Simulation summary

We ran PBEsol on rescaled r2SCAN geometries on the Ru_Cu–Cl_Cu defect pair in Cu (Fm-3m) (108-atom host supercell) (remark: the same calculation in r2SCAN missed its lab check on indium's pairs in Cu and Ag; the interaction reaches far, so further shells and periodic images may matter) and found that its binding energy E_b in the most energetically favorable arrangement identified (positive values indicate attraction) is 0.076 eV. When an added hydrogen atom in amorphous Pd78Cu6Si16 (single cell, highest saddle point on the lowest-barrier percolation path, Pd neighbors at 1.66, 1.72 and 1.74 Å, no ZPE correction) is calculated with RPBE on rescaled r2SCAN geometries (remark: the same calculation in r2SCAN missed its lab check on diffusion barriers; for H in metallic glasses such barriers are mostly above the measured ones; a learned potential made the glass), the permeation activation energy (per atom, referenced to gas-phase H2) is 0.22 eV and the activation energy for diffusion is 0.31 eV. When SF6 adsorbed on hydroxylated rutile SnO2(110), with 4.7 terminal OH and 4.7 bridging OH per nm² (coverage 0.78 per nm², intact) is calculated with HSE06-D3//r2SCAN+rVV10 (remark: not checked against measurements; depends on the slab's thickness), the adsorption energy E_ads (negative = exothermic) is -0.27 eV. When a vacancy on the O sublattice at the 180° ferroelectric domain wall on (100) in polar orthorhombic (Pca2₁) ZrO2 (tetragonal mode preserved across the wall, polar layers in registry, charge state 0, defect at (0.25, 0.75, 0.25) in the nonpolar parent cell, 3-fold coordinated O site, one defect per 51 Å² of wall, wall motion with O remaining inside its cation tetrahedron) is calculated with PBEsol on r2SCAN+rVV10 geometries (remark: not checked against measurements; the wall slides freely from some places; the fixed cell favours places midway through a step; depends on the cell's width), the E_a for domain-wall motion past the defect (overall, easy direction) is 0.315 eV and the overall migration barrier of the domain wall past the defect in the harder direction is 0.337 eV. When a surface Si atom (bonded to 3 Si, and to Cl of the adsorbate; 0.3 Å below the adsorbate-free surface's top heavy atom) beside reacted SiMeCl3 (split into CH3Cl2Si (on Si) and Cl (on Si)) on bare Si(100), with buckled dimers (p(2×2)) (coverage 0.85 per nm²) is calculated with r2SCAN+rVV10 (remark: other products may be lower), the d_min(Si–Si) is 2.36 Å, the longest Si–Si bond length is 2.41 Å and the surface–adsorbate Si–Cl bond length is 2.09 Å. We ran transition-state theory on r2SCAN+rVV10 on the reaction O-H* + AlCl3 → O-AlCl2* + HCl (first ligand exchange) on Ge(100)-(2×1) with one OH and one H per dimer, all OH on the same side of the dimer row (1.28 nm² slab cell) (remark: this method missed its lab check on barriers; the products lie above the transition state) and found that its log10 of the rate constant in s⁻¹ from the adsorbed state at 100 °C is 2.0, its log10 of the rate constant in s⁻¹ from the adsorbed state at 200 °C is 4.2, its log10 of the rate constant in s⁻¹ from the adsorbed state at 300 °C is 5.7 and its log10 of the rate constant in s⁻¹ from the adsorbed state at 400 °C is 6.7. When the asymmetric 27.8° grain boundary (2 -8 7)/(-10 4 1) (Σ13) in CsCl-type IrAl is calculated with PBEsol + spin-orbit coupling + Landauer transport (remark: the same calculation in r2SCAN missed its lab check on pure metals' clean boundaries; a form of nearly equal energy has another resistance; may not be converged), the RA product is 7.64 fΩ m², the mean electron reflection probability for incidence from the (2 -8 7) grain is 69.9 %, the mean electron reflection probability for incidence from the (-10 4 1) grain is 70.7 % and the specific Landauer conductance (per unit area) is 0.09205 ×10¹⁵ S/m². We ran HSE06 on r2SCAN geometries on an In atom (bonded to 5 O; 3.44 Å from the defect) at interstitial H (charge +1; as a hydroxyl; nearest metals Zn at 2.5 Å, In at 2.6 Å, Ga at 2.6 Å, Zn at 2.6 Å and Zn at 2.8 Å) in low-density amorphous InGaZnO4 (4.75 g/cm³) (remark: such values missed their lab check, which had only other elements; a learned potential made the glass; includes a lasting rearrangement of the glass) and found that its C_Q(¹¹⁵In) is 390 MHz. When an In atom (bonded to 6 O; 3.76 Å from the defect) at interstitial H (charge -1; as H on metal; nearest metals Zn at 1.7 Å, In at 2.0 Å, In at 3.0 Å, Zn at 3.1 Å and In at 3.5 Å) in amorphous indium gallium zinc oxide with an atomic ratio of In:Ga:Zn = 5:1:3 is calculated with DFT (r2SCAN) (remark: such values missed their lab check, which had only other elements; a learned potential made the glass; usually not the lowest form at this charge), the C_Q(¹¹⁵In) is 217 MHz and the asymmetry η_Q of the quadrupole coupling tensor is 0.84. We ran DD-r2SCAN on P on Si's site next to interstitial H in 4H-SiC (P63mc) (on the hexagonal site of Si, net spin 0 μB at charge +2 and 1 μB at charge +1, in a metastable form at charge +2) (remark: one charge is never the lowest (negative U); the pair isn't bound at some charges; one vibration describes it poorly; such barriers missed their lab check, and real ones can be far lower) and found that its hole capture barrier E_b (classical, CCD, initial charge state q = +1) is 0.24 eV. We ran LDA on r2SCAN geometries on the I1 stacking fault on (0001) in AlN (P63mc) (remark: not checked against measurements) and found that its fault energy per unit area is 99.9 mJ/m². We ran rev-vdW-DF2 on CC(CF3)O(a) → CF3CO(a) + C(a) on the ruthenium (0001) surface (remark: not checked against measurements) and found that its reaction energy E_rxn, non-interacting separate adsorbates is -0.09 eV. When an ordered monolayer of the phosphonic acid C18H39O3P (R-PO(OH)2 → RPO3* + H2, R = octadecyl) on bare W(110) (3.54 molecules per nm², 1 per cell) is calculated with rev-vdW-DF2 (remark: not checked against measurements), the average reaction energy per adsorbate (uncoated surface and gas as reference, negative = favourable) is -4.79 eV, the SAM formation energy per area vs the unfunctionalized surface and gas-phase precursor (favorable when negative) is -17.0 eV/nm² and the work function Φ of the uncoated substrate is 5.07 eV. When interstitial N at the metastable form of the coincidence interface of C54 TiSi2(001) with N-terminated wurtzite AlN(000-1) (one solute atom per 0.79 nm², matched at 4:9 surface cells, rotated by 0.1°, AlN strained by 2.5% and 1.9%, with a the shortest axis and c the longest) is calculated with DFT-PBEsol (remark: the same calculation in r2SCAN missed its lab check; an idealized interface, with no sites tried inside the AlN; the clean interface may be only metastable; the conductor would break within itself first), the effect of solute on work of separation, per solute atom, Rice-Wang (positive = cohesion-enhancing, negative = embrittling), TiSi2-side fracture surface carrying the solute is 0.22 eV. We ran PBE0-D3(BJ)//ωB97X-D3(BJ) on gaseous B(NH3) (name: ammineboron) (remark: not checked against measurements; the neutral has a lower form) and found that its vertical ionisation energy (VIE) is 6.17 eV, its IE_ad is 6.09 eV and its AEA (anion consists of loosely bound fragments) is 3.45 eV. We ran transition-state theory on RPBE//r2SCAN+rVV10 on the reaction AsH3(g) → AsH2* + H* (dissociative adsorption) at the two atoms of one dimer (bare Ge and bare Ge) on clean Si0.75Ge0.25(001)-(2×1) surface, pseudomorphically strained to Si (−1.0% strain) (2.36 nm² slab cell) (remark: r2SCAN+rVV10 missed its lab check on barriers; one random arrangement of the alloy) and found that its log10 of the rate in s⁻¹ per unoccupied site for gas-phase reactant at 1 Torr crossing the barrier at 400 °C is -1.6, its log10 of the rate in s⁻¹ per unoccupied site for gas-phase reactant at 1 Torr crossing the barrier at 600 °C is -0.7, its log10 of the rate in s⁻¹ per unoccupied site for gas-phase reactant at 1 Torr crossing the barrier at 800 °C is 0.0 and its log10 of the rate in s⁻¹ per unoccupied site for gas-phase reactant at 1 Torr crossing the barrier at 1000 °C is 0.5. We ran DFT-PBEsol on RP-structured Sr5Ti4O13 ((001) film clamped to the lattice of SrMoO3, space group Cmc21, the ideal Ruddlesden-Popper cell's axes a ≤ b) (remark: the same calculation in r2SCAN+rVV10 missed its lab check; the cell is polar, so this may be a frozen ferroelectric's response; r2SCAN+rVV10 missed a lab check of how strain shifts anatase's soft mode) and found that its soft-mode frequency (E ∥ a) is 56 cm-1, its polar soft-mode frequency ω_SM along b is 56 cm-1, its c-axis soft-mode frequency is 167 cm-1, its soft-mode fraction of the ionic dielectric tensor component ε_ion,aa is 0.12, its relative weight of the soft mode in the phonon part of the permittivity (E ∥ b) is 0.12 and its soft-mode fraction of the ionic dielectric constant along c is 0.12. When the twin boundary with (321) boundary plane in WSi2 (C11b structure) is calculated with RPBE (remark: not checked against measurements), the grain boundary energy is 1.372 J m⁻². When the gas-phase reaction Nb(tBu)F4 → NbF4 + tBu is calculated with ωB97M-V//PBE0-D3(BJ) (remark: not checked against measurements), the BDE at 298 K is 191.7 kJ mol⁻¹, the Gibbs free energy of reaction at 298 K and 1 bar is 138 kJ mol⁻¹, the Gibbs free energy of reaction at 500 K and 1 bar is 100 kJ mol⁻¹ and the Gibbs free energy of reaction at 700 K and 1 bar is 63 kJ mol⁻¹. When e + HCOF → F + HCO+ + 2e (dissociative ionization, gas phase) is calculated with CCSD(T)//ωB97X-D3(BJ) (remark: not checked against measurements), the 0 K thermochemical threshold energy is 13.23 eV. We ran r2SCAN+rVV10//rev-vdW-DF2 on the HCl(a) → Cl(a) + H(a) step on a hexagonal MoSi2(10-11) slab terminated by Si (remark: the same calculation in rev-vdW-DF2 missed its lab check) and found that its energy barrier for the surface reaction from the adsorbed initial state is 0.20 eV and its transition-state energy relative to the gas-phase reactant is -0.06 eV. We ran rev-vdW-DF2//r2SCAN+rVV10 on CH4 on F-functionalized α-cristobalite SiO2(101) (4.9 F per nm²) (molecular adsorption, coverage 0.61 nm⁻²) (remark: not checked against measurements) and found that its adsorption energy E_ads (negative = exothermic) is -0.13 eV. We ran ωB97M-V/C-PCM//B3LYP-D4 on the aqueous cleavage of the Ge-O bond of GeCl(OH)2-OGeH3 (a cluster model of GeO2) by F⁻ (3 further explicit waters, etchant at 1 mol/L, associative path) (remark: this method missed its lab check) and found that its Gibbs free energy of association of the separated reactants into the reactant complex at 25 °C is 8.8 kJ mol⁻¹, its Gibbs energy of activation Δ‡G for TS1 measured from the isolated reactants (formation of the Ge-F bond, 25 °C) is 16.4 kJ mol⁻¹, its ΔG of the first intermediate (adduct) vs. separated reactants at 25 °C is -23.9 kJ mol⁻¹, its free energy of the second transition state (formation of the Ge–O bond) relative to the isolated reactants at 25 °C is 13.1 kJ mol⁻¹, its Gibbs free energy change from the separated reactants to the second intermediate, an adduct, at 25 °C is -0.2 kJ mol⁻¹ and its TS3 Gibbs energy vs. free reactants (2 H transfers, 25 °C) is 33.5 kJ mol⁻¹. When the bond-cleaving attack of F⁻ in water on the Zr–N bond of ZrF3-NHZr(OH)3 (a model cluster for an oxidized Zr nitride surface) (3 additional explicit waters, etchant concentration 1 mol/L, via initial coordination of the entering group to the metal) is calculated with PBE0-D3(BJ)/SMD//B3LYP-D4 (remark: this method missed its lab check; the metal has fewer neighbors than in many solids, so may react far more easily than its film; the metal may hold too few waters; ωB97M-V's barriers on metals are below measured ones; forms with a further bridge, which can be much lower, were left out), the activation free energy at 25 °C (largest rise from the reactants or any earlier minimum) is 77.3 kJ mol⁻¹ and the lg(k/s⁻¹) per bond from Eyring theory at 25 °C and c(etchant) = 1 mol/L is -0.7. We ran DFT (r2SCAN) on polar orthorhombic (Pca21) Hf0.5Zr0.5O2 with Y on 6.25% of the cation sites and compensating vacancies on 1.56% of the O sites (in-plane lattice fixed to the polar phase's (111) plane at -3% biaxial strain, most stable orientation of this phase, one Hf15Zr15Y2O63 special quasirandom structure) (remark: not checked against measurements) and found that its energy relative to the polar orthorhombic Pca2_1 film is -1.2 meV per formula unit. We ran rev-vdW-DF2 on SiH2(NEt2)2 adsorbed on bare Ir(111) (molecular adsorption, coverage 0.63 nm⁻²) (remark: at best metastable, as a reacted form is lower in r2SCAN+rVV10) and found that its shortest H_ads–Ir_surf bond distance is 1.94 Å. When an O atom (bonded to 2 In, 1 Ga and 1 Zn at 1.90 to 2.19 Å) in amorphous indium gallium zinc oxide with an atomic ratio of In:Ga:Zn = 2:2:1 (defect-free, melt-quenched sample 5) is calculated with HSE06 on r2SCAN geometries (remark: such values missed their lab check; a learned potential made the glass), the ¹⁷O C_Q is 1.84 MHz. When vacancy-assisted diffusion of substitutional germanium on aluminum sites in corundum (Al2O3) (path: the lowest for long-range travel within one plane, charge -2) is calculated with DFT-PBEsol (remark: a rival form or path lies close; not checked against measurements), the migration volume (positive if pressure raises the barrier) is 2.0 Å³, the dE_m/dε for in-plane biaxial strain, (001) plane (ε > 0 in tension) is 80 meV/%, the minimum strain derivative of the migration barrier over orientations, uniaxial stress along [100] (tensile strain positive) is -16 meV/% and the maximum strain derivative of the migration barrier over orientations, uniaxial stress along [100] (tensile strain positive) is 71 meV/%. When the reaction Si-N + HCl → Si-Cl + H-N of one molecule with one Si-N bond in amorphous Si40O40N18C10H14 cell representing SiOCN with 11 at.% H (for a representative 1.74 Å Si–N bond, attacked Si coordinated by 3 O and 1 N, leaving N by 1 H and 2 Si at 107° and 139° to the bond) is calculated with transition-state theory on r2SCAN+rVV10 (remark: not checked against measurements; the glass is a bond-switching model; the attacked bond doesn't fully break; no tunnelling or back reaction), the decadic logarithm of the kinetic prefactor in s⁻¹ with the zero-point vibrational term at 900 °C is 12.0. We ran r2SCAN+rVV10 on Pca2_1 Hf0.5Zr0.5O2:Ge with 6.25% Ge on the cation sublattice and 1.56% uncompensated O vacancies on the O sublattice (zero stress, one Hf15Zr15Ge2O63 special quasirandom structure (SQS)) and found that its ECN of Ge is 4.1, its mean bond length around Ge is 1.953 Å, its ECN of Hf is 6.6, its mean bond length around Hf is 2.125 Å, its ECN of Zr is 6.5 and its mean bond length around Zr is 2.137 Å. We ran rev-vdW-DF2 on Al(CH3)Cl2* dissociation to Al(CH3)Cl* + Cl* at the (110) surface of molybdenum (remark: this method missed its lab check; no saddle, as the path falls straight to the products; a reactant or product has no intact minimum; further bonds break past the saddle) and found that its maximum energy along the proposed reaction path, relative to the gas-phase reactant is -2.45 eV. When the reaction SiH2Cl2(g) → SiHCl2* + H* (dissociative adsorption; SiHCl2 goes to the Si atom and H to the Ge atom) at the two atoms of one dimer (bare Si and bare Ge) on clean Si0.5Ge0.5(001)-2×1, strained to the lattice of Si (−2.0%) (2.36 nm² cell) is calculated with transition-state theory on RPBE//r2SCAN+rVV10 (remark: r2SCAN+rVV10 missed its lab check on barriers; one random arrangement of the alloy), the log10 of the rate in s⁻¹ per unoccupied site for gas-phase reactant at 1 Torr crossing the barrier at 400 °C is -3.8, the log10 of the rate in s⁻¹ per unoccupied site for gas-phase reactant at 1 Torr crossing the barrier at 600 °C is -2.6, the log10 of the rate in s⁻¹ per unoccupied site for gas-phase reactant at 1 Torr crossing the barrier at 800 °C is -1.8 and the log10 of the rate in s⁻¹ per unoccupied site for gas-phase reactant at 1 Torr crossing the barrier at 1000 °C is -1.2.